Simulation summary

I41/amd Sn(101) on Pnma Ru2Si(010) was studied in r²SCAN+rVV10, where its work of separation (WoS) equals 2.60 J m-2, its shortest interfacial contact distance equals 2.59 angstrom and its contact potential equals -0.562 eV. Within r²SCAN+rVV10 with HSE06 band edges, gallium oxide (100) (C2/m)/calcium scandate (100) (Pnma) is found to have a valence-band offset (Ga2O3 minus CaSc2O4) of -1.06 eV and a conduction-band offset (Ga2O3 minus CaSc2O4) of -2.08 eV. the Pt3Si(11-1) (C2/m)/tin tungstate (010) (Pnna) interface was studied in r²SCAN+rVV10 (remark: this method failed a lab check: work of separation), where its work of separation (WoS) equals 1.16 J m-2. Within r²SCAN+rVV10, F-43m ThNiSn(110) on P42/mnm ZnF2(100) is found to have a work of separation (WoS) of 1.74 J m-2, a shortest interfacial contact distance of 2.20 angstrom and an interfacial dipole energy of -1.85 eV. Within r²SCAN+rVV10, the ThNi2(10-10) (P6/mmm)/LaGa2(10-11) (P6/mmm) interface is found to have a work of separation (WoS) of 3.13 J m-2, a shortest interfacial contact distance of 2.32 angstrom and a contact potential of 1.06 eV. Within r²SCAN+rVV10, the titanium dioxide (112) (I41/amd)/carbon(100) (Fd-3m) interface is found to have a shortest interfacial contact distance of 1.25 angstrom. Within r²SCAN+rVV10, R3m Ga3PO7(11-20) on P21/c La2SiO5(010) is found to have a work of separation (WoS) of 1.74 J m-2, a shortest interfacial contact distance of 1.76 angstrom and an interfacial dipole energy of 0.709 eV. Within r²SCAN+rVV10, the ruthenium diboride (001) (Pmmn)/silicon carbide (110) (F-43m) interface is found to have a shortest interfacial contact distance of 2.06 angstrom and an interfacial dipole energy of -1.73 eV.